Computed values

[HISS] OsGa in Pm-3m: N(E) within ~0.2 eV of EF = 0.592 states/eV per atom, average Fermi velocity = 7.391 10⁵ m/s